Simulation summary

Formula & Space group & Functional & Magnetic moment per atom [μB per atom] \\
\hline
SrSO4 & Cmcm & DFT (r2SCAN) & 0.00 \\